{"compound": "gaseous Ti(OMe)3⁻", "system": "singlet, anion of: trimethoxotitanium", "method": "B2GP-PLYP-D3(BJ)//ωB97X-D3(BJ)", "remark": "more diffuse functions might bind the anion more", "singlet–triplet splitting ΔE_ST (triplet minus singlet, no ZPE) [eV]": 0.32}
{"compound": "NH2- and NH-covered beta-phase Si3N4(0001) (6.0 and 6.0 per nm², respectively)", "system": "Br atom (no bond to the surface; accepting 4 H bonds from N) of reacted HBr (split into Br (with no bond to the surface) and H (on N)), coverage 0.67 per nm²", "method": "r²SCAN ΔSCF on r²SCAN+rVV10 geometries", "remark": "not checked against measurements; other products may be lower", "Br 3d5/2 core-level shift with respect to H-bound Br in gaseous HBr [eV]": -6.17, "initial-state contribution to the Br 3d5/2 core-level shift relative to Br bonded to H in gas-phase HBr [eV]": -4.11, "screening contribution to the Br 3d5/2 binding energy shift with respect to Br bound to H in gaseous HBr [eV]": -2.06}
{"compound": "InGaZnO4", "space_group": "P2/m", "system": "N on O's site next to a vacancy of In, with its cations ordered, in its lowest form at each charge", "method": "DD-r²SCAN", "remark": "depends on the cell's size; not checked against measurements", "minimum eigenvalue of the elastic dipole tensor P(q = +2), electron chemical potential at the VBM (positive for a defect that expands the host) [eV]": -1.4, "middle of the three eigenvalues of the elastic dipole P, charge state q = +2, Fermi level pinned at the VBM, P > 0 for expansion [eV]": 11.8, "maximum eigenvalue of the elastic dipole tensor P_ij for q = +2 and E_F = E_VBM (positive = expansive) [eV]": 26.6}
{"compound": "C14 Laves phase LuOs2", "method": "RPBE", "remark": "not checked against measurements", "resistivity–mean free path product for transport along a, constant-λ approximation [×10⁻¹⁶ Ω m²]": 16.4, "ρ₀λ product along c (constant mean free path approximation) [×10⁻¹⁶ Ω m²]": 6.35, "directionally averaged resistivity–mean free path product, constant-λ approximation [×10⁻¹⁶ Ω m²]": 10.7}
{"compound": "ZrN", "space_group": "Fm-3m", "system": "neutral N vacancy, rich limits set by the pure elements or spontaneous vacancies, ignoring other compounds", "method": "PBEsol on r²SCAN geometries", "remark": "not checked against measurements", "energy of formation at Zr-rich chemical potentials [eV]": 0.00, "energy of formation at N-rich chemical potentials [eV]": 2.97}
{"compound": "an isolated pair of neutral Be and Hg atoms", "system": "lowest electronic state found, the interaction energy over the bare nuclei's repulsion", "method": "scalar-relativistic r²SCAN", "remark": "not checked against measurements", "screening function φ(0.45 Å)": 0.0705, "screening function φ(0.5 Å)": 0.0579, "screening function φ(0.6 Å)": 0.0404, "screening function φ(0.7 Å)": 0.0289, "screening function φ(0.8 Å)": 0.0205, "screening function φ(0.9 Å)": 0.0144}
{"compound": "B-O5Ta2", "space_group": "C2/c", "system": "Mo_Ta", "method": "r²SCAN", "remark": "the spin is unsure", "on-site magnetic moment of Mo in the -1 charge state, integrated over the PAW sphere [Bohr magnetons]": 1.52, "on-site magnetic moment of Mo in the -2 charge state, integrated over the PAW sphere [Bohr magnetons]": 2.22, "on-site magnetic moment of Mo in the -3 charge state, integrated over the PAW sphere [Bohr magnetons]": 1.76}
{"compound": "amorphous In-Ga-O with In:Ga = 1:1", "system": "O vacancy (charge +1; the missing O was bonded to 2 In and 1 Ga; nearest metals Ga at 1.7 Å, In at 1.9 Å, In at 2.7 Å, Ga at 3.1 Å and Ga at 3.3 Å)", "method": "HSE", "remark": "not checked against measurements; a learned potential made the glass", "ΔE vs. the mean of the q+1 and q−1 charge states (state q never stable if ΔE > 0) [eV]": 1.18}
{"compound": "aqueous [GeF3]⁻", "system": "trigonal pyramidal, singlet", "method": "ωB97M-V/SMD//B3LYP-D4 with no outer waters", "IAO partial charge of Ge [e]": 0.96, "mean partial charge per fluorine ligand in the intrinsic atomic orbital basis [e]": -0.65}
{"compound": "the reaction CH3C(CH2)CH2* → tmm* + H* on Ru(0001)", "system": "tmm: trimethylenemethane", "method": "harmonic transition-state theory on rev-vdW-DF2", "remark": "this method missed its lab check on barriers", "200 °C forward rate constant, log10(k/s⁻¹)": 9.9, "300 °C forward rate constant, log10(k/s⁻¹)": 10.5, "400 °C forward rate constant, log10(k/s⁻¹)": 11.0, "common logarithm of the rate constant of the back reaction in s⁻¹ per site, at 300 °C and unit coverages": 6.3}
{"compound": "hydroxylated alpha-phase Al2O3 (0001) with 15.3 × 10¹⁴ bridging OH groups per cm²", "system": "C atom (bonded to 3 H and Al; one of 3 alike) of intact adsorbed AlMe3, coverage 0.73 per nm²", "method": "r²SCAN+rVV10", "interatomic distance between bonded C and H atoms [Å]": 1.10, "interatomic distance between bonded C and Al atoms [Å]": 2.00, "vertical offset Δz from the highest non-H atom of the pre-adsorption surface [Å]": 2.7}
{"compound": "bilayer InSe (parallel, AbbA BccB stacking)", "system": "under a vertical pressure of 2 GPa, sites lettered from the bottom, anions in capitals", "method": "rev-vdW-DF2", "remark": "not checked against measurements", "VBM relative to the vacuum level above [eV]": -5.731, "conduction band edge with respect to the vacuum level above the slab [eV]": -4.892}
{"compound": "intermediate in the gas-phase exchange of ligands between AlF3 and Al(C2H5)3 to give Al(C2H5)F2 and Al(C2H5)2F", "system": "singlet, with both the old and the new bonds", "method": "r²SCAN-D4//ωB97X-D3(BJ)", "remark": "not checked against measurements", "relative enthalpy ΔH at 298 K (isolated reactants taken as zero) [kJ mol⁻¹]": -170.3}
{"compound": "gaseous GeF(dmamp)", "system": "name: (1-dimethylamino-2-methyl-2-propoxo)fluorogermanium", "method": "ωB97X-D3(BJ)", "Ge Hirshfeld charge [e]": 0.27, "F Hirshfeld charge [e]": -0.29, "Hirshfeld charge on the 1-dimethylamino-2-methyl-2-propoxo ligand [e]": 0.03}
{"compound": "Nb_Pt in free-standing monolayer 1T-PtSe2", "method": "dielectric-dependent range-separated hybrid r²SCAN", "charge state with the lowest formation energy at midgap E_F [e]": 0.00, "maximum stable charge state [e]": 1, "most negative thermodynamically stable charge [e]": -1}
{"compound": "vitreous Nb2O5", "system": "one Ne atom, at one cell's bottleneck, in a ring of 6 Nb and 6 O atoms, centred 2.04 Å from the nearest atom of the undisturbed glass, closest contact Ne to O 2.56 Å, at the transition state", "method": "r²SCAN+rVV10", "remark": "a learned potential made the glass; bonds of the glass change", "highest harmonic vibrational wavenumber of the guest in the rigid glass [cm^-1]": 220, "2nd highest harmonic frequency from the guest-only partial Hessian [cm^-1]": 160}
{"compound": "RuSb", "space_group": "Pnma", "method": "r²SCAN + Boltzmann transport", "remark": "this method missed its lab check; the mean free path is too short for Boltzmann transport to be reliable", "EMFP at 295 K, ∥ a (ρλ product / phonon-limited resistivity) [nm]": 1.55, "λ_b at 295 K, electron mean free path from (ρλ)_b/ρ_ph,b [nm]": 2.60, "EMFP at 295 K, ∥ c (ρλ product / phonon-limited resistivity) [nm]": 1.98, "a-axis electron mean free path at 295 K (current-weighted average) [nm]": 1.95, "current-weighted average electronic mean free path in the b direction at 295 K [nm]": 3.05, "c-axis electron mean free path at 295 K (current-weighted average) [nm]": 2.28}
{"compound": "bare Mo(110)", "system": "reaction Hf(NMe2)4 → Hf(NMe2)3* + NMe2* (Hf(NMe2)4 = tetrakis(dimethylamido)hafnium) at a full inhibitor layer of ethanol (bound by EtOH → C2H5O* + ½ H2; 5.9 per nm²), less one molecule per cell,, 1.54 nm² cell", "method": "r²SCAN+rVV10", "remark": "the inhibitors move aside, over an unknown barrier; the reference layer relaxed to a lower form", "Bader charge of the reacting Mo atom at the transition state [e]": 0.17, "Bader charge of the reacting Hf atom at the transition state [e]": 2.31, "Bader charge of the reacting N atom at the transition state [e]": -1.17}
{"compound": "amorphous Ga-Zn-O with Ga:Zn = 1:1", "system": "O atom (bonded to 3 Ga at 1.84 to 1.96 Å), defect-free, quenched sample 2", "method": "LAK on r²SCAN geometries", "remark": "such values missed their lab check; a learned potential made the glass", "¹⁷O quadrupole coupling C_Q (eQV_zz/h) [MHz]": 3.68}
{"compound": "gaseous SiF2(NMe2)", "system": "name: (dimethylamido)difluorosilicon", "method": "binary-encounter-Bethe (BEB) theory on Hartree-Fock orbitals with an ωB97M-V threshold", "remark": "not checked against measurements", "Maxwellian-averaged ionization rate coefficient at an electron temperature of 2 eV [m³/s]": 2.7e-16, "Maxwellian-averaged ionization rate coefficient at an electron temperature of 3 eV [m³/s]": 1.8e-15, "Maxwellian-averaged ionization rate coefficient at an electron temperature of 5 eV [m³/s]": 1.2e-14, "Maxwellian-averaged ionization rate coefficient at an electron temperature of 10 eV [m³/s]": 6.6e-14}
{"compound": "SiH3(NEt2) adsorbed on bare Co(0001)", "system": "coverage 1.19 per nm², reacted: split into SiC4H11N (on Co) and 2 × H (on Co), 2 Si-H bonds opened", "method": "vdW-DF2", "remark": "the same calculation in r2SCAN+rVV10 missed its lab check; other products may be lower", "ΔE_ads, reactive, from the gas phase (exothermic < 0) [eV]": -1.25}
{"compound": "an isolated pair of neutral Se and Sb atoms", "system": "lowest electronic state found, relative to the separate atoms", "method": "scalar-relativistic LDA", "remark": "not checked against measurements", "E_int at R = 0.3 Å [eV]": 10291.2, "E_int at R = 0.35 Å [eV]": 6977.2, "E_int at R = 0.4 Å [eV]": 4920.6, "E_int at R = 0.45 Å [eV]": 3461.3, "E_int at R = 0.5 Å [eV]": 2499.4, "E_int at R = 0.6 Å [eV]": 1411.2}
{"compound": "wurtzite GaN co-doped with Ca (16.7% of cation sites) and Ti (16.7% of cation sites)", "system": "(0001) film at -2% biaxial strain, one quasi-random Ga32Ca8Ti8N48 cell", "method": "r²SCAN+rVV10", "remark": "not checked against measurements", "low-frequency dielectric constant for E ⊥ c, clamped cell": 11.26, "κ_33 (static, fixed strain)": 13.24}
{"compound": "Al(CH3)F2(ads) → Al(CH3)F(ads) + F(ads) on the W(110) surface", "method": "harmonic transition-state theory on optB88-vdW//rev-vdW-DF2", "remark": "the same calculation in rev-vdW-DF2 missed its lab check on barriers", "200 °C forward rate constant, log10(k/s⁻¹)": 6.3, "300 °C forward rate constant, log10(k/s⁻¹)": 7.5, "400 °C forward rate constant, log10(k/s⁻¹)": 8.4, "common logarithm of the rate constant of the back reaction in s⁻¹ per site, at 300 °C and unit coverages": 11.5, "reactive sticking coefficient at 300 °C (log10)": 0.0}